- La2(O2)3 [R-3c], (11-20) surface: r²SCAN surface formation energy 0.76 J m-2
- ScV₂C₂ (0001) [No. 166]: r²SCAN surface formation energy 2.06 J m-2
- Cs2GeCl4 [Fmm2], (010) surface: r2SCAN+rVV10 surface formation energy 0.15 J m-2
- D019 Fe₃Ge (0001): r²SCAN surface formation energy 1.64 J m-2
- Pt₈CuAg₁₃Au₂ (201̄) [No. 8]: r²SCAN surface formation energy 1.18 J m-2
- BiHf7Si7BO32 [Pmm2], (010) surface: r2SCAN+rVV10 surface formation energy 1.29 J m-2
- LaInO₃ (lanthanum indium oxide) [No. 148], (022̄1) facet: r²SCAN (remark: may be polar) surface formation energy 0.82 J m-2
- Cr3B4 [Immm], (150) surface: r²SCAN surface formation energy 2.61 J m-2